Computed values

monoclinic ZrO2, substitutional nickel on the zirconium site / the study of a defect (r²SCAN, against HSE06's band edges) / defect formation energy (DFE) with EF at the center of the band gap, under defect-favoring growth conditions: 1.10 eV
FeB2O4 (Pbcn, No. 60) / r2SCAN meta-GGA / D_calc: 3.32 g/cm3 / formation energy ΔEcp relative to the most competing phases: 87 meV/atom / cohesive energy per atom: 6.18 eV per atom
GaNiZr (11-21) surface (P-62m, No. 189) / RPBE / H adsorption energy (RPBE): -0.90 eV
FeOCl-type ZrNI / r²SCAN+rVV10 / E_f: -1.67 eV per atom